Calculated properties

ordered CuI0.75Cl0.25 (space group No. 215), ion: Cu, by: vacancy, directions: 3 by r2SCAN+rVV10 (on a learned potential's structures, which DFT didn't relax again where its forces were small, with any size correction from that potential's own relaxations) → migration barrier for Cu by vacancies in all three directions 0.22 eV